DD-RSH-CAM run on BeCdZn2Te4 [Cm] finished: calculated band gap = 2.55 eV
DFT-PBEsol run on WTi6O12 [No. 148] (remark: doubtful: two programs disagree under PBEsol) finished: magnetic moment = 0.32 μ_B/atom